Relaxed structures from a DFT study of Al on Hf's site near the interface of amorphous HfO2 on amorphous Al2O3

They can include metastable forms and reference structures, such as a clean host or a free molecule. Learned potentials proposed many of the starting structures, and made any amorphous part.

A periodic cell (Al53Hf39O158, charge +1), relaxed in HSE06:
250
Lattice="11 0 0 0 11 0 0 0 23.3476" pbc="T T T"
Al 1.496 2.128 0.086
Al 7.768 5.694 0.122
Hf 0.082 6.599 0.144
O 2.276 0.596 0.508
Hf 4.809 2.323 0.453
O 3.894 5.604 0.497
Hf 1.334 9.81 0.555
O 9.824 3.022 0.717
O 6.891 7.173 0.709
Hf 8.238 1.792 0.838
Hf 4.564 10.103 1.019
Hf 7.972 8.839 1.139
O 9.687 7.742 1.287
O 1.34 7.85 1.351
O 4.373 7.926 1.401
O 8.49 10.906 1.46
O 7.604 5.033 1.778
O 1.065 2.306 1.856
Hf 5.401 5.855 1.904
O 4.421 1.098 1.993
O 5.128 3.772 1.968
O 6.244 9.763 1.961
Al 10.773 3.507 2.238
O 10.738 5.407 2.332
O 2.982 9.988 2.278
O 0.426 10.092 2.337
O 7.053 1.753 2.596
Hf 2.351 0.944 2.774
Hf 2.893 8.012 3.004
Hf 10.71 8.307 3.024
O 0.855 4.725 3.051
O 3.76 6.221 3.215
O 8.416 9.041 3.191
Hf 7.393 10.896 3.405
O 9.463 3.367 3.509
Hf 8.433 5.195 3.596
O 6.49 6.457 3.611
Hf 5.361 2.711 3.725
O 1.274 7.239 3.858
O 3.526 1.917 4.123
O 9.421 6.962 4.14
O 7.06 3.932 4.45
O 8.994 0.531 4.494
O 1.315 0.889 4.469
O 4.477 4.312 4.598
Hf 2.525 5.313 4.661
Hf 7.472 7.95 4.748
O 3.45 8.802 4.678
O 10.762 9.109 4.93
O 6.462 9.786 4.873
O 6.478 1.528 5.133
Hf 8.427 2.436 5.11
Hf 10.807 0.041 5.451
O 1.874 3.573 5.451
Hf 5.672 5.609 5.643
O 7.747 6.018 5.695
O 9.972 5.001 6.018
Hf 10.479 7.211 6.036
O 5.808 7.625 5.967
O 4.186 0.309 6.096
Hf 2.638 1.664 6.097
O 1.212 6.035 6.106
Hf 4.677 9.316 6.067
O 10.286 2.052 6.182
O 3.679 6.069 6.258
O 8.622 8.527 6.25
O 1.423 0.021 6.815
O 4.378 2.852 7.016
O 8.081 3.139 6.956
Hf 0.592 4.113 6.968
Hf 5.657 1.255 7.218
O 0.883 8.238 7.287
O 9.902 10.604 7.372
O 7.741 0.802 7.477
O 6.236 5.037 7.5
Hf 8.414 5.08 7.469
Hf 7.913 9.818 7.54
Hf 2.443 6.989 7.696
O 5.872 10.141 7.726
O 1.63 2.445 7.779
O 9.637 6.832 7.837
O 3.658 8.707 7.811
Hf 9.432 1.776 8.089
O 10.07 3.802 8.395
O 1.557 5.25 8.361
Hf 0.639 9.966 8.368
O 3.875 0.793 8.681
Hf 4.927 4.018 8.694
O 6.025 2.329 8.966
O 4.138 5.894 9.304
O 8.365 9.21 9.323
O 0.005 0.82 9.351
Hf 4.275 9.913 9.425
O 8.364 5.457 9.517
Hf 2.223 1.669 9.613
O 3.203 3.503 9.679
O 2.123 10.34 9.744
O 2.131 7.275 9.839
Hf 9.423 7.311 9.837
O 10.963 8.699 9.898
O 8.892 2.168 9.992
O 5.792 8.45 10.006
Hf 2.187 5.223 10.271
O 0.796 3.78 10.546
Hf 9.585 4.047 10.517
O 5.823 10.916 10.468
O 5.618 3.968 10.805
Hf 5.589 1.859 10.911
Hf 4.589 7.104 10.873
O 10.51 6.036 10.993
Hf 7.259 9.591 11.057
O 3.606 8.885 11.184
Hf 10.2 0.851 11.308
O 3.698 1.495 11.253
Hf 1.497 8.87 11.332
O 8.38 7.854 11.469
O 1.284 1.448 11.578
O 8.248 0.267 11.752
O 8.252 4.411 12.041
O 3.203 5.974 11.976
O 6.169 6.468 12.017
O 10.175 2.71 12.107
Al 6.527 4.721 12.069
O 10.996 10.111 12.098
Al 0.879 3.177 12.224
Al 2.732 1.201 12.742
O 6.466 2.064 12.713
Al 10.743 6.258 12.755
O 1.104 7.44 12.803
Al 7.506 7.311 12.966
O 6.854 9.073 12.983
O 0.662 4.777 13.085
O 2.129 10.459 13.231
Al 8.117 1.306 13.33
O 2.233 2.898 13.367
O 9.07 6.314 13.545
O 4.25 0.634 13.647
Al 2.737 6.606 13.614
O 9.838 0.73 13.651
O 6.583 4.571 13.853
Al 0.345 10.658 13.878
Al 8.373 4.519 13.97
O 3.532 8.193 13.991
Al 5.628 1.522 14.212
O 8.628 2.784 14.286
Al 3.577 10.017 14.28
O 7.022 0.441 14.518
O 4.374 5.857 14.46
Al 1.518 4.085 14.677
O 6.754 7.3 14.722
Al 6.831 9.673 14.66
O 0.862 1.187 14.899
Al 10.221 2.102 14.903
Al 4.887 7.524 15.01
Al 5.377 4.594 15.118
O 1.95 5.838 15.062
O 10.814 9.622 15.21
O 10.822 3.803 15.313
O 5.172 9.485 15.289
O 5.218 2.784 15.395
O 8.226 9.157 15.618
O 8.418 5.183 15.784
O 3.075 10.822 15.796
Al 8.202 7.282 15.874
O 2.386 3.197 15.999
Al 2.18 1.351 16.057
O 9.974 7.06 16.191
O 9.639 1.195 16.306
Al 10.236 5.162 16.422
Al 9.32 10.399 16.352
Al 0.041 8.441 16.504
O 4.303 7.33 16.673
Al 2.268 6.254 16.802
O 5.847 4.853 16.865
Al 4.326 10.325 17.034
Al 5.501 2.404 17.174
O 1.612 7.916 17.166
Al 7.637 4.614 17.309
O 0.724 5.475 17.33
O 5.297 0.731 17.362
O 7.249 2.82 17.364
O 7.333 7.154 17.455
Al 8.527 1.641 17.564
O 10.364 9.705 17.636
O 8.015 10.967 17.597
O 2.465 1.573 17.77
Al 2.508 3.408 17.797
Al 5.602 7.625 17.803
O 9.582 4.317 17.905
O 3.188 5.175 17.886
O 5.505 9.341 18.043
O 2.931 10.109 18.233
O 4.407 3.178 18.439
Al 4.901 4.979 18.429
Al 2.084 8.691 18.689
Al 6.869 10.263 18.687
O 1.147 3.553 18.98
Al 0.133 5.057 19.009
O 7.616 5.094 19.038
O 9.165 2.029 19.136
O 5.311 6.571 19.159
Al 8.018 6.935 19.194
Al 2.675 0.566 19.279
O 9.759 6.745 19.282
Al 10.688 10.385 19.257
O 7.672 8.846 19.456
O 0.85 0.647 19.615
Al 8.832 3.821 19.573
O 0.635 8.963 19.685
O 1.149 6.255 19.937
O 3.06 8.013 19.964
O 6.726 0.473 20.073
O 2.743 2.073 20.329
Al 0.981 2.33 20.251
O 5.407 4.437 20.285
Al 10.929 7.476 20.315
Al 3.989 3.277 20.422
O 9.392 10.732 20.377
Al 8.301 1.274 20.534
O 3.802 10.749 20.54
O 10.253 4.236 20.573
Al 2.699 6.427 20.758
O 7.864 3.023 20.858
O 7.322 6.963 20.938
Al 5.785 6.089 20.955
O 3.053 4.686 21.122
Al 7.237 8.695 21.149
Al 4.004 9.015 21.107
Al 5.332 0.357 21.241
O 5.695 9.447 21.437
O 5.074 2.301 21.493
Al 6.437 3.515 21.645
O 4.462 7.09 21.666
O 0.481 2.42 21.99
O 10.681 7.722 21.994
Al 9.433 10.498 22.115
O 8.552 1.011 22.325
Al 10.401 3.914 22.398
O 6.448 5.106 22.431
O 2.096 6.635 22.482
O 8.243 9.253 22.49
O 3.25 9.117 22.833
O 10.965 10.459 22.798
Al 2.612 4.796 22.878
O 9.41 5.39 22.947
O 5.262 0.414 23.036
O 0.849 4.64 23.241
Al 3.606 7.294 23.246
O 6.727 2.752 23.323
O 3 3.087 23.303

A periodic cell (Al53Hf39O158, net moment 1 μB), relaxed in HSE06:
250
Lattice="11 0 0 0 11 0 0 0 23.3476" pbc="T T T"
Al 1.471 2.16 0.111
Hf 10.967 6.562 0.215
O 2.231 0.615 0.538
Hf 4.806 2.326 0.453
O 3.857 5.625 0.547
O 6.888 7.21 0.634
Hf 1.3 9.817 0.59
O 9.841 3.019 0.675
Hf 8.262 1.82 0.825
Hf 7.944 8.888 1.143
Hf 4.55 10.11 1.051
O 9.679 7.887 1.256
O 1.31 7.85 1.381
O 4.361 7.944 1.412
O 8.485 10.927 1.445
O 7.466 5.003 1.611
O 1.083 2.382 1.878
Hf 5.429 5.87 1.895
O 4.426 1.095 1.982
O 5.108 3.77 1.963
O 10.247 5.452 2.035
O 6.229 9.796 2.014
Al 10.891 3.766 2.185
O 2.967 10.001 2.31
O 0.394 10.112 2.356
O 7.093 1.78 2.593
Hf 2.372 1.003 2.776
Hf 2.903 8.009 3.042
Hf 10.716 8.306 3.02
O 1.34 4.556 3.112
O 8.442 9.075 3.204
Hf 8.546 5.249 3.288
O 3.885 6.286 3.309
Hf 7.434 10.929 3.438
O 9.588 3.438 3.485
O 6.635 6.492 3.537
Hf 5.432 2.738 3.719
O 1.286 7.162 3.839
O 3.584 1.94 4.125
O 9.462 6.967 4.142
O 7.167 3.987 4.351
O 9.057 0.588 4.475
O 1.375 0.899 4.485
O 4.575 4.316 4.626
Hf 2.641 5.271 4.692
O 3.433 8.815 4.721
Hf 7.546 7.946 4.753
O 10.84 9.109 4.927
O 6.546 9.819 4.935
Hf 8.525 2.536 5.043
O 6.554 1.571 5.127
Hf 10.852 0.049 5.432
O 1.976 3.558 5.535
Hf 5.776 5.614 5.657
O 7.794 6.085 5.796
O 5.824 7.632 5.89
Hf 10.556 7.194 6.041
O 4.254 0.318 6.085
Hf 2.692 1.658 6.115
O 10.072 5.043 6.07
O 1.328 6.034 6.121
Hf 4.722 9.326 6.064
O 10.363 2.082 6.176
O 8.704 8.551 6.25
O 3.801 6.02 6.366
O 1.468 0.015 6.818
O 8.155 3.162 6.915
O 4.417 2.842 7.013
Hf 0.657 4.122 6.994
Hf 5.726 1.267 7.192
O 0.957 8.222 7.302
O 9.949 10.622 7.356
O 7.786 0.815 7.504
O 6.293 5.013 7.518
Hf 8.474 5.1 7.472
Hf 7.958 9.831 7.523
Hf 2.54 6.968 7.714
O 5.913 10.153 7.729
O 1.663 2.433 7.81
O 3.716 8.714 7.815
O 9.697 6.857 7.854
Hf 9.483 1.791 8.062
O 10.119 3.805 8.411
O 1.561 5.287 8.409
Hf 0.676 9.953 8.352
O 3.9 0.806 8.688
Hf 4.949 4.021 8.668
O 6.057 2.336 8.953
O 4.158 5.888 9.297
O 8.398 9.214 9.314
O 0.031 0.809 9.354
Hf 4.301 9.935 9.423
O 8.402 5.469 9.521
Hf 2.236 1.658 9.622
O 3.233 3.496 9.692
O 2.148 10.341 9.74
Hf 9.462 7.317 9.837
O 2.251 7.29 9.905
O 0.018 8.681 9.902
O 8.93 2.17 9.978
O 5.8 8.454 10.005
Hf 2.224 5.202 10.293
Hf 9.607 4.049 10.511
O 5.848 10.925 10.464
O 0.824 3.768 10.558
O 5.634 3.97 10.791
Hf 5.586 1.869 10.89
Hf 4.554 7.136 10.864
O 10.54 6.031 10.996
Hf 7.275 9.587 11.039
O 3.64 8.942 11.221
Hf 10.204 0.854 11.292
O 3.705 1.482 11.268
Hf 1.527 8.888 11.35
O 8.396 7.855 11.465
O 1.286 1.437 11.591
O 8.257 0.268 11.739
O 8.254 4.412 12.027
Al 6.531 4.745 12.043
O 3.228 5.95 12
O 6.161 6.486 12.001
O 10.18 2.709 12.111
O 10.989 10.106 12.093
Al 0.883 3.168 12.232
Al 2.73 1.193 12.749
O 6.456 2.046 12.7
Al 10.754 6.255 12.755
O 1.117 7.435 12.808
Al 7.505 7.314 12.952
O 6.867 9.076 12.973
O 0.664 4.77 13.093
O 2.121 10.442 13.223
Al 8.109 1.299 13.315
O 2.235 2.89 13.374
O 9.075 6.309 13.538
Al 2.74 6.591 13.623
O 4.229 0.63 13.676
O 9.824 0.721 13.652
O 6.579 4.581 13.829
Al 8.368 4.517 13.949
Al 0.328 10.65 13.869
O 3.522 8.182 13.994
Al 5.621 1.516 14.204
O 8.615 2.781 14.274
Al 3.565 10.001 14.281
O 7.017 0.438 14.511
O 4.369 5.86 14.471
Al 6.824 9.671 14.649
Al 1.511 4.07 14.682
O 6.749 7.297 14.712
O 0.847 1.175 14.891
Al 10.203 2.092 14.896
Al 4.884 7.526 15.011
Al 5.382 4.6 15.103
O 1.942 5.823 15.069
O 10.801 9.614 15.205
O 10.811 3.79 15.314
O 5.167 9.478 15.274
O 5.216 2.798 15.364
O 8.213 9.151 15.615
O 8.401 5.178 15.773
O 3.032 10.773 15.8
Al 8.186 7.276 15.873
O 2.377 3.171 15.996
Al 2.163 1.322 16.053
O 9.957 7.055 16.187
O 9.612 1.184 16.298
Al 9.306 10.389 16.346
Al 10.213 5.151 16.415
Al 0.027 8.434 16.5
O 4.303 7.348 16.673
Al 2.232 6.24 16.808
O 5.837 4.854 16.855
Al 4.299 10.309 17.036
Al 5.474 2.404 17.141
O 1.593 7.907 17.17
O 5.251 0.736 17.283
O 7.224 2.807 17.349
Al 7.622 4.6 17.301
O 0.688 5.476 17.332
O 7.323 7.153 17.458
Al 8.494 1.622 17.555
O 10.35 9.698 17.631
O 7.994 10.945 17.599
O 2.431 1.542 17.765
Al 2.51 3.379 17.79
Al 5.596 7.632 17.805
O 9.549 4.296 17.887
O 3.166 5.171 17.876
O 5.5 9.35 18.048
O 2.909 10.088 18.247
O 4.375 3.165 18.391
Al 4.875 4.971 18.416
Al 2.05 8.674 18.704
Al 6.88 10.226 18.713
O 1.14 3.547 18.954
Al 0.118 5.043 19.01
O 7.593 5.077 19.033
O 9.139 2.006 19.121
O 5.292 6.573 19.152
Al 7.992 6.905 19.209
Al 2.638 0.555 19.283
O 9.732 6.707 19.299
Al 10.664 10.371 19.261
O 7.658 8.806 19.479
O 0.815 0.642 19.618
Al 8.815 3.798 19.556
O 0.591 8.937 19.692
O 1.118 6.239 19.953
O 3.016 8.003 19.986
O 6.702 0.454 20.072
Al 0.943 2.341 20.244
O 5.345 4.428 20.236
O 2.71 2.074 20.308
Al 10.887 7.451 20.35
Al 3.937 3.282 20.443
O 9.358 10.712 20.364
Al 8.28 1.261 20.527
O 10.26 4.162 20.542
O 3.759 10.745 20.551
O 7.822 3.01 20.821
Al 2.649 6.424 20.804
Al 5.715 6.08 20.938
O 7.277 6.932 20.962
Al 3.956 9.01 21.129
Al 5.298 0.341 21.238
O 3.015 4.684 21.16
Al 7.202 8.668 21.174
O 5.656 9.428 21.413
O 5.04 2.291 21.476
Al 6.401 3.491 21.619
O 4.405 7.079 21.682
O 0.489 2.423 21.989
O 10.608 7.682 22.017
Al 9.424 10.492 22.108
O 8.571 1.024 22.307
Al 10.37 3.889 22.399
O 6.345 5.082 22.385
O 2.042 6.62 22.521
O 8.199 9.283 22.485
O 9.334 5.372 22.794
O 10.964 10.431 22.769
Al 2.579 4.805 22.928
O 3.215 9.119 22.852
O 5.231 0.397 23.029
O 6.719 2.728 23.289
O 2.998 3.091 23.304
O 0.814 4.608 23.317
Al 7.705 5.719 23.333
Al 3.552 7.302 23.277

A periodic cell (Al53Hf39O158, charge -1), relaxed in HSE06:
250
Lattice="11 0 0 0 11 0 0 0 23.3476" pbc="T T T"
Al 1.354 2.237 0.136
Hf 10.938 6.539 0.24
Hf 4.748 2.327 0.45
O 9.699 2.919 0.413
O 2.137 0.676 0.556
O 3.847 5.632 0.565
O 6.811 7.189 0.631
Hf 1.257 9.854 0.594
Hf 8.204 1.771 0.748
Hf 7.895 8.858 1.145
Hf 4.515 10.11 1.085
O 9.605 7.826 1.28
O 1.241 7.884 1.409
O 4.307 7.964 1.44
O 8.454 10.875 1.427
O 7.443 4.996 1.603
O 0.986 2.423 1.9
Hf 5.404 5.876 1.938
O 4.392 1.099 1.981
O 5.086 3.766 1.963
O 10.269 5.386 2.028
O 6.198 9.787 2.04
O 2.905 10.03 2.319
O 0.319 10.18 2.329
Al 0.151 3.913 2.548
O 7.085 1.76 2.584
Hf 2.341 1.061 2.771
Hf 10.65 8.394 3.016
Hf 2.846 8.036 3.095
O 1.59 4.599 3.22
Hf 8.567 5.246 3.247
O 8.436 9.073 3.206
O 3.903 6.352 3.375
Hf 7.455 10.928 3.432
O 6.667 6.499 3.535
O 9.7 3.496 3.603
Hf 5.452 2.721 3.706
O 1.182 7.376 3.941
O 3.597 1.946 4.136
O 9.463 6.963 4.141
O 7.223 3.973 4.307
O 9.064 0.619 4.471
O 1.383 0.916 4.492
O 4.654 4.314 4.626
Hf 2.696 5.16 4.661
O 3.459 8.867 4.732
Hf 7.574 7.934 4.77
O 10.75 9.182 4.946
O 6.586 9.833 4.962
O 6.564 1.598 5.149
Hf 8.547 2.561 5.06
Hf 10.852 0.093 5.445
O 2.018 3.515 5.644
Hf 5.801 5.616 5.706
O 7.809 6.078 5.816
O 5.833 7.633 5.881
Hf 10.669 7.201 5.985
O 4.287 0.327 6.105
Hf 2.711 1.646 6.144
O 10.141 5.072 6.088
O 1.426 6.028 6.114
Hf 4.76 9.341 6.071
O 10.386 2.093 6.201
O 8.702 8.527 6.287
O 3.904 5.946 6.518
O 1.487 0.019 6.825
O 8.192 3.19 6.925
O 4.434 2.847 7.02
Hf 0.698 4.14 7.028
Hf 5.761 1.286 7.188
O 1.023 8.232 7.28
O 9.968 10.629 7.37
O 7.816 0.836 7.499
Hf 8.532 5.132 7.475
Hf 7.982 9.843 7.518
O 6.354 5.016 7.564
Hf 2.61 6.95 7.726
O 5.94 10.173 7.747
O 9.777 6.869 7.849
O 3.753 8.721 7.825
O 1.66 2.417 7.862
Hf 9.509 1.802 8.075
Hf 0.698 9.941 8.341
O 10.145 3.814 8.433
O 1.56 5.324 8.447
Hf 4.955 4.047 8.646
O 3.916 0.826 8.718
O 6.071 2.36 8.947
O 4.162 5.898 9.326
O 8.415 9.213 9.312
O 0.033 0.798 9.374
Hf 4.316 9.951 9.427
O 8.436 5.492 9.526
Hf 2.237 1.66 9.645
O 3.251 3.501 9.711
O 2.16 10.344 9.741
Hf 9.493 7.326 9.819
O 0.052 8.677 9.898
O 8.942 2.182 9.991
O 2.302 7.309 9.955
O 5.802 8.459 10.015
Hf 2.242 5.199 10.316
Hf 9.622 4.061 10.515
O 5.862 10.938 10.471
O 0.841 3.759 10.572
O 5.64 3.98 10.788
Hf 5.568 1.885 10.87
Hf 4.537 7.162 10.883
O 10.564 6.034 10.998
Hf 7.285 9.583 11.028
O 3.658 8.982 11.249
Hf 10.203 0.858 11.294
O 3.699 1.486 11.294
Hf 1.544 8.9 11.357
O 8.413 7.857 11.46
O 1.278 1.432 11.616
O 8.261 0.266 11.735
O 8.254 4.421 12.025
Al 6.531 4.76 12.033
O 3.236 5.941 12.023
O 6.162 6.497 12.003
O 10.181 2.715 12.128
O 10.979 10.101 12.092
Al 0.883 3.167 12.244
O 6.442 2.032 12.687
Al 2.721 1.19 12.763
Al 10.757 6.262 12.755
O 1.12 7.439 12.821
Al 7.513 7.319 12.939
O 6.874 9.076 12.966
O 0.666 4.774 13.1
O 2.111 10.428 13.217
Al 8.094 1.291 13.304
O 2.234 2.893 13.386
O 9.076 6.312 13.538
Al 2.727 6.583 13.632
O 4.209 0.624 13.695
O 9.807 0.711 13.656
O 6.572 4.58 13.817
Al 8.361 4.513 13.938
Al 0.314 10.639 13.86
O 3.515 8.171 13.992
Al 5.611 1.509 14.193
O 8.599 2.775 14.268
Al 3.552 9.987 14.274
O 7.006 0.431 14.504
O 4.356 5.853 14.475
Al 6.816 9.664 14.641
Al 1.501 4.063 14.688
O 6.74 7.295 14.704
O 0.838 1.167 14.875
Al 10.189 2.085 14.885
Al 4.877 7.517 15.007
Al 5.376 4.595 15.09
O 1.929 5.814 15.081
O 10.792 9.604 15.2
O 5.204 2.799 15.343
O 10.797 3.782 15.308
O 5.157 9.47 15.263
O 8.205 9.142 15.606
O 8.384 5.175 15.759
O 2.997 10.74 15.793
Al 8.174 7.266 15.865
Al 2.15 1.303 16.044
O 2.357 3.156 15.999
O 9.945 7.045 16.183
O 9.604 1.176 16.292
Al 9.295 10.381 16.336
Al 10.191 5.137 16.413
Al 0.013 8.424 16.498
O 4.294 7.348 16.668
O 5.824 4.853 16.841
Al 2.2 6.221 16.819
Al 4.282 10.284 17.014
Al 5.452 2.39 17.116
O 5.218 0.724 17.227
O 1.575 7.89 17.173
O 7.201 2.791 17.329
Al 7.606 4.584 17.286
O 0.657 5.462 17.343
Al 8.476 1.612 17.54
O 7.311 7.146 17.451
O 10.336 9.689 17.623
O 7.975 10.934 17.581
O 2.408 1.518 17.754
Al 2.494 3.356 17.794
Al 5.583 7.621 17.801
O 9.508 4.271 17.863
O 3.141 5.158 17.878
O 5.489 9.341 18.03
O 2.903 10.062 18.238
O 4.359 3.152 18.354
Al 4.857 4.956 18.402
Al 2.036 8.656 18.708
Al 6.868 10.208 18.7
O 1.109 3.529 18.951
Al 0.091 5.032 19.027
O 7.566 5.064 19.017
O 9.114 1.988 19.109
O 5.263 6.561 19.141
Al 7.976 6.889 19.202
Al 2.635 0.53 19.268
O 9.717 6.705 19.293
Al 10.652 10.351 19.255
Al 8.777 3.778 19.542
O 7.636 8.792 19.471
O 0.813 0.612 19.607
O 0.573 8.915 19.685
O 6.654 0.446 20.029
O 1.101 6.225 19.964
O 2.996 7.996 19.998
Al 0.948 2.307 20.23
O 5.319 4.412 20.212
O 2.712 2.065 20.264
O 9.335 10.687 20.341
Al 3.914 3.283 20.45
Al 10.867 7.436 20.365
Al 8.236 1.227 20.501
O 10.198 4.199 20.516
O 3.735 10.732 20.547
O 7.789 2.979 20.804
Al 2.627 6.424 20.826
Al 5.684 6.063 20.929
O 7.245 6.913 20.936
Al 3.934 9.005 21.144
Al 5.274 0.332 21.237
O 3.009 4.687 21.173
Al 7.168 8.641 21.164
O 5.639 9.427 21.402
O 5.008 2.278 21.466
Al 6.377 3.47 21.615
O 4.392 7.081 21.691
O 0.48 2.433 21.934
O 10.61 7.678 22.031
Al 9.372 10.438 22.087
O 8.407 0.9 22.26
Al 10.31 3.894 22.364
O 6.327 5.068 22.355
O 2.035 6.627 22.544
O 8.18 9.202 22.48
O 10.914 10.424 22.75
O 9.3 5.409 22.791
Al 2.557 4.814 22.943
O 3.195 9.13 22.86
O 5.173 0.384 23.031
O 6.652 2.722 23.277
O 2.945 3.101 23.324
O 0.784 4.601 23.255
Al 7.666 5.708 23.332
Al 3.542 7.309 23.297
